In4NAs2Sb (R3m), neutral H interstitial (H_i), 32-atom cell, μi = μi(pure element) / MACE-MPA-0 (machine-learned potential) / energy of formation: -1.73 eV
PuMn2Si2 (I4/mmm) / PBEsol / average volume per atom: 15.0 Å^3/atom
HfAuAg (P4/nmm), neutral Ag on the Au site (Ag_Au), 24-atom cell, μi = μi(pure element) / LAK (remark: doubtful: it includes the strain energy of another functional's geometry) / energy of formation: 0.97 eV
Na2LaBiTe4 (P2/m), neutral Bi interstitial (Bi_i), 32-atom simulation cell / r2SCAN / M_tot per cell: 1 μ_B / largest local magnetic moment (spin contribution): 0.272 μ_B
YMn2Si(11-20) (R3m), 7.7 Å thick film / PBEsol (remark: doubtful) / average nearest-neighbor distance: 2.394 Å / extent of the slab's atomic coordinates along the surface normal: 6.082 Å / smallest interatomic separation: 2.162 Å
BaMo3Se3 (P63/m), (0001) surface, 11.2 Å film / PBEsol / surface energy: 0.99 J m⁻²
Sr2Pt4Zn3Al (P-4m2) / HSE06 / B0: 96 GPa
Sn3GeSi10 (Cm) / HSE06 / near-Fermi-level density of states (DOS, window half-width ≈ 0.4 eV): 0.041 states/eV per atom
MgBeSe2(010) (Cm), 9.6 Å thick film / LDA (remark: doubtful: it includes the strain energy of another functional's geometry) / surface energy: 0.54 J m⁻²
ZrFeSb (P63mc) / HSE06 / magnetization M: 0.63 μB/atom
SnGe5 (P1), neutral Ge monovacancy (V_Ge) (site 9 of 10), Ge-rich environment, 36 atoms per supercell / optB88-vdW (remark: doubtful: it includes the strain energy of another functional's geometry) / energy of formation: 0.65 eV
Zr2InAl (P4/mmm) / PET-OMAD-S (machine-learned potential) / B0: 103 GPa